Simulation summary

Q: What does ωB97M-V/SMD//B3LYP-D4 give for TS2 (Ge–O bond cleavage, SiGe model cluster Ge(SiH3)3-OH, aqueous F⁻ etchant) (3 further explicit waters, etchant at 1 mol/L, associative path; at this point: H transfer)?
A: The Ge-O WBO (bond to leaving group) is 0.26, the central Ge atomic charge (IAO) is 0.36 e and the IAO partial charge of the leaving oxygen atom is -0.82 e.

Task: estimate the r2SCAN+rVV10 on r2SCAN geometries result for an extra Ti atom in amorphous LaAlO3 (mean over cells' lowest sites) (remark: not checked against measurements; a learned potential made the glass).
Answer: transition level ε(4+/3+) measured from the VBM 2.51 eV and transition level ε(3+/2+) measured from the VBM 3.22 eV

Task: estimate the transition-state theory on PBEsol with r2SCAN+rVV10's prefactor result for Re/Rh(100) (single adatom) (remark: the same calculation in r2SCAN+rVV10 missed its lab check on barriers; the adatom is metastable, as it's lower once it enters or rearranges the surface).
Answer: adatom hop rate per path along the easy diffusion direction at 25 °C 8.8e-16 s⁻¹, adatom hop rate per path along the easy diffusion direction at 100 °C 3e-10 s⁻¹, adatom hop rate per path along the easy diffusion direction at 250 °C 0.00061 s⁻¹ and adatom hop rate per path along the easy diffusion direction at 400 °C 1.9 s⁻¹

Q: What does LAK on r2SCAN geometries give for an H atom (neighbours Zn at 1.68 Å (which has 3 O), Zn at 1.70 Å (3 O); nearest O at 2.52 and 2.62 Å) at an O vacancy with one H 3.4 Å away (charge 0; as H on metal; the missing O was bonded to 1 Ga and 3 Zn; the metals nearest to the vacant site are Ga at 1.6 Å, Zn at 1.9 Å, Zn at 2.4 Å, Zn at 2.5 Å and Zn at 3.3 Å) in amorphous Ga-Zn oxide (Ga:Zn = 1:5) (remark: not checked against measurements; a learned potential made the glass; the structure isn't a minimum in HSE06; this form is never the stable one in HSE06)?
A: The ¹H isotropic hyperfine coupling constant is 3.6 MHz, the weakest principal hyperfine coupling to the hydrogen-1 nucleus is 2.5 MHz, the intermediate-magnitude principal value of the ¹H hyperfine tensor is 2.8 MHz and the principal ¹H hyperfine coupling constant of greatest magnitude is 5.5 MHz.

Q: What does HSE06 on r2SCAN geometries give for 4H-SiC (P63mc) with Be on 6.25% of the Si sites (3.0×10²¹ cm⁻³) (periodic array of neutral dopants, site beside 4 C (hexagonal), at the undoped r2SCAN lattice, site symmetry 3m, no spin-orbit coupling) (remark: not checked against measurements; another form is close in energy, and other methods may prefer it; its carriers are neither clearly free nor bound; the valence band edge is ill-defined)?
A: The calculated in-gap impurity band centroid above the valence band edge is 0.38 eV, the calculated E_min − E_VBM for the impurity band in the gap is -0.30 eV, the calculated energy above the VBM of the top of the impurity band in the bandgap is 0.86 eV, the electron filling of the in-gap dopant band is 22 %, the Be character of the in-gap impurity band is 10 % and the contribution from the neighbours of Be to the impurity band in the band gap is 59 %.

Task: estimate the RPBE//r2SCAN+rVV10 result for the reaction O-SnCl* + Sb(SiMe3)3 → O-Sn(Sb(SiMe3)2)* + SiMe3Cl (ligand swap with a co-reactant; following O-H* + SnCl2 → O-SnCl* + HCl; the grafted Sn is bonded to one O and one OH of the surface) on α-cristobalite SiO2(101) with 4.9 Q3 silanols (single Si-OH) per nm² (periodic surface cell, 1.63 nm²) (remark: not checked against measurements).
Answer: activation energy from the adsorbed state 1.40 eV, saddle-point energy relative to the separated reactants 1.42 eV and reverse barrier from the adsorbed products 0.79 eV

Q: What does LC-ωPBE-D3(BJ)/SMD//B3LYP-D4 give for the aqueous cleavage of the In-N bond of In(OH)2(H2O)-NH2 (a cluster model of InN) by H3PO4 (3 further explicit waters, etchant at 1 mol/L, a path on which the metal first binds the new group) (remark: this method missed its lab check; includes the metal's uptake of water; the metal may hold too few waters)?
A: The Gibbs free energy of association of the separated reactants into the reactant complex at 25 °C is -55.1 kJ/mol, the ΔG(INT1) at 25 °C relative to separated reactants (scissile bond intact, incoming non-water ligand coordinated to the metal) is -70.2 kJ/mol, the ΔG of TS2 vs. separated reactants (In–O formation, 25 °C) is -49.9 kJ/mol, the G(INT2) − G(separated reactants) at 25 °C (bond intact, new non-aqua ligand on the metal) is -64.2 kJ/mol and the free energy at 25 °C of the third activated complex (cleavage of the In-N bond) with the separated reactants taken as zero is -10.9 kJ/mol.

Task: estimate the GGA-PBEsol result for In/Mo(100) (single adatom) (remark: the same calculation in r2SCAN+rVV10 missed its lab check on metal adatoms).
Answer: E_b of the adatom relative to the free atom (negative = bound) -3.998 eV

Task: estimate the rev-vdW-DF2 result for the Al-terminated θ-CuAl2(001) surface with one Al atom at 2.3 Å depth replaced by Sc.
Answer: Sc height above the topmost atoms of the clean surface -2.23 Å, Δr(Sc) relative to the lattice site 0.10 Å, d_min(Sc–Cu) 2.67 Å, d_min(Sc–Al) 2.87 Å, Sc Bader charge 1.29 e and largest atomic displacement in the host lattice 0.26 Å

Task: estimate the ωB97X-D3(BJ) result for the gas-phase ligand exchange RuOF4 + AlH(CH3)2 → RuH(O)F3 + Al(CH3)2F (remark: a species has a lower, rearranged form).
Answer: r_Ru–H (new bond in product 1) 1.56 Å, first-product Mayer bond order for the newly created Ru–H bond 0.89 and Ru Hirshfeld charge (first product) 0.88 e

Task: estimate the ωB97M-V/C-PCM//B3LYP-D4 result for aqueous Si–N bond breaking in Si(NH2)2(OH)–N(SiH3)2 (model cluster for silicon nitride) by the HO2⁻ ion without breaking its O–O bond (3 extra explicit H2O, [etchant] = 1 M, associative pathway) (remark: this method missed its lab check; ωB97M-V's Si-N barriers are far below those from measured etch rates).
Answer: largest free energy barrier at 25 °C measured from the reactants or any preceding minimum 65.9 kJ/mol and log10 of the Eyring rate constant per bond (s⁻¹) at 25 °C and 1 M etchant 1.2

Task: estimate the LDA result for Hf0.5Zr0.5O2:Mg (Pca2₁, 6.25% cation-site substitution, 3.12% of O sites vacant for charge balance) (coherent with the (111) plane of the polar phase at 0% biaxial strain, in its own most stable orientation, one SQS supercell (Hf15Zr15Mg2O62)) (remark: not checked against measurements).
Answer: shortest cell edge in the pseudocubic setting 5.008 Å, middle pseudocubic lattice parameter 5.016 Å and maximum pseudocubic lattice parameter 5.176 Å